{"compound": "rutile SnO2", "system": "tin-site mercury (Hg_Sn), in its lowest form at each charge", "method": "HSE06 hybrid DFT", "remark": "not checked against measurements", "charge-state transition level (0/−) referenced to the VBM [eV]": 1.61, "linear pressure coefficient of ε(0/-1) − E_VBM [meV/GPa]": 20, "pressure coefficient of the (0/-1) transition level relative to the conduction band, as depth below the CBM [meV/GPa]": 35}
{"compound": "1T-HfS2", "system": "hafnium-site carbon (C_Hf)", "method": "G₀W₀@r2SCAN + r2SCAN+rVV10 relaxation energies", "remark": "not converged with the cell's size; not checked against measurements", "charge-state transition level (0/2−) referenced to the VBM [eV]": 1.76}
{"compound": "rock-salt PbS", "system": "lead-site palladium (Pd_Pb)", "method": "HSE06 hybrid DFT", "remark": "spin-orbit coupling matters here, and is left out; less sure for a partly filled d or f shell; this method missed its lab check", "charge-state transition level (0/2−) referenced to the VBM [eV]": 0.27, "charge-state transition level (0/2−) under the CBM [eV]": 0.54}
{"compound": "Al2MgO4 spinel", "space_group": "#227", "system": "titanium in an interstitial position (Ti_i)", "method": "DD-RSH-CAM", "remark": "a lower state may be missing; less sure for a partly filled d or f shell; the host's gap may be too wide; this method missed its lab check", "charge-state transition level (4+/3+) referenced to the VBM [eV]": 3.37, "charge-state transition level (4+/3+) under the CBM [eV]": 5.87, "charge-state transition level (3+/2+) referenced to the VBM [eV]": 5.52, "charge-state transition level (3+/2+) under the CBM [eV]": 3.71, "charge-state transition level (2+/+) referenced to the VBM [eV]": 7.87, "charge-state transition level (2+/+) under the CBM [eV]": 1.37}
{"compound": "YAl3N4", "space_group": "Cm", "system": "Pd on Y's site, an ordered alloy", "method": "r2SCAN with HSE06 band edges", "remark": "less sure for a partly filled d or f shell; a charge may not be stable; an unsure finite-size correction; the host's gap may be too narrow", "charge-state transition level (2−/3−) referenced to the VBM [eV]": 3.69, "charge-state transition level (2−/3−) under the CBM [eV]": 0.02}
{"compound": "diamond cubic Si", "space_group": "Fd-3m", "system": "Ge on Si's site next to interstitial Cl, net spin 0 μB at charge +1 and 1 μB at charge 0", "method": "DD-r2SCAN", "remark": "the pair isn't bound at some charges", "charge-state transition level (+/0) referenced to the VBM [eV]": 1.03, "charge-state transition level (+/0) under the CBM [eV]": 0.12}
{"compound": "rhombohedral TiBaO3", "system": "titanium-site manganese (Mn_Ti)", "method": "HSE06 hybrid DFT", "remark": "less sure for a partly filled d or f shell; a charge may not be stable; the host's gap is unsure; this method missed its lab check", "charge-state transition level (2+/+) referenced to the VBM [eV]": 0.45, "charge-state transition level (2+/+) under the CBM [eV]": 3.71, "charge-state transition level (+/0) referenced to the VBM [eV]": 0.62, "charge-state transition level (+/0) under the CBM [eV]": 3.54}
{"compound": "alpha-Al2O3", "space_group": "#167", "system": "magnesium-hafnium pair (Mg_Al–Hf_Al), in its lowest form at each charge", "method": "HSE06 hybrid DFT", "remark": "its two charges lie on unlike sites or axes; not checked against measurements", "charge-state transition level (0/−) referenced to the VBM [eV]": 7.23, "linear pressure coefficient of ε(0/-1) − E_VBM [meV/GPa]": 13, "pressure coefficient of the (0/-1) transition level relative to the conduction band, as depth below the CBM [meV/GPa]": 39}